Simulation summary

| Crystal | Symmetry | System | Theory | Remark | Result |
|---|---|---|---|---|---|
| zinc-blende BAs | - | arsenic-site germanium (Ge_As) | HSE06 | may be too deep; not checked against measurements | acceptor ionization energy (0/-1) 0.24 eV; E_c − ε(0/-1) 1.59 eV |
| cubic In3AlAs4 | P-43m | aluminum-site copper (Cu_Al), ordered phase of the alloy | DD-RSH-CAM | spin-orbit coupling matters here, and is left out; may be too deep; less sure for a partly filled d or f shell; a charge may not be stable; this method missed its lab check | ε(-1/-2) − E_v 1.06 eV; E_c − ε(-1/-2) 0.09 eV |
| beta-Si3N4 | - | silicon-site rhenium (Re_Si), spin state with total moment 1 μB for defect charge -4 and 2 μB for defect charge -5, metastable form of the defect at charge -4 | r²SCAN | one charge is never the lowest (negative U); a lower electronic state was found; an unsure charge correction; this method missed its lab check | ε(-4/-5) − E_v 3.85 eV; E_c − ε(-4/-5) 1.14 eV |
| trigonal YOF | - | molybdenum in an interstitial position (Mo_i) | HSE06 | a lower state may be missing; less sure for a partly filled d or f shell; the host's gap may be too narrow; this method missed its lab check | ε(+4/+3) − E_v 1.92 eV; E_c − ε(+4/+3) 4.71 eV; ε(+3/+2) − E_v 2.25 eV; E_c − ε(+3/+2) 4.38 eV; ε(+2/+1) − E_v 4.15 eV; E_c − ε(+2/+1) 2.48 eV |
| Br substitutional at the Se site of freestanding single-layer 1T-ZrSe2 | - | - | r2SCAN+rVV10 | a shallow level, mostly set by the cell's size; depends on the cell's size; such values missed their lab check | ε(+1/0) − E_v 0.67 eV; donor ionization energy (+1/0) 0.17 eV; vacuum-aligned ε(+1/0) -5.31 eV |
| an extra Sb atom in amorphous SiO2 | - | mean over cells' lowest sites | r2SCAN+rVV10 on r2SCAN geometries | not checked against measurements; a learned potential made the glass | ε(+3/+2) − E_v 0.54 eV; ε(+2/+1) − E_v 1.43 eV; ε(+1/0) − E_v 2.71 eV; acceptor ionization energy (0/-1) 5.05 eV |
| monoclinic HfO2 | P21/c | N on O's site, on the O site with 3 Hf neighbours at a mean 2.08 Å, net spin 1 μB at charge +2 and 0 μB at charge +1, in a metastable form at charge +2 | HSE06 | one charge is never the lowest (negative U) | ε(+2/+1) − E_v 1.58 eV; E_c − ε(+2/+1) 4.14 eV |
| AlN | - | carbon in an interstitial position (C_i), μ_tot(q = +4) = 0 μB, μ_tot(q = +3) = 1 μB | HSE06 | one charge is never the lowest (negative U); the same atoms are lower as another defect; an unsure charge correction | ε(+4/+3) − E_v 1.21 eV; E_c − ε(+4/+3) 4.38 eV |